First-principles data

- Cr1 O6 Te1 (No. 127): r2SCAN+rVV10 (remark: doubtful: it includes the strain energy of another functional's geometry) formation enthalpy -1.07 eV atom⁻¹
- calcium silver gold phosphide (Ca2AgAuP2) (No. 187): DFT-PBE formation enthalpy -0.82 eV atom⁻¹
- titanium vanadium silicide (Ti3VSi8) (No. 8): DFT (LDA) (remark: doubtful: it includes the strain energy of another functional's geometry) formation enthalpy -0.58 eV atom⁻¹
- Bi2 Cl1 I1 S2 (No. 31): DFT (r2SCAN) (remark: doubtful: it includes the strain energy of another functional's geometry) formation enthalpy -0.67 eV atom⁻¹